r2SCAN gives tetragonal C2Ca3Hf3Sn2 (space group P-4m2) a formation enthalpy of -0.43 eV atom⁻¹.
PBE predicts that substitutional Bi on the Sn site (Bi_Sn) in rhombohedral Ge3N8SiSn2 (space group R-3m) (1 out of 4) has an a-axis lattice constant of 6.092 Å, a c-axis lattice parameter of 14.78 Å, a doped-site bond distance d_avg, averaged over the 4 nearest neighbours of 2.176 Å and a relative variation of the volume per atom of 2.517 %.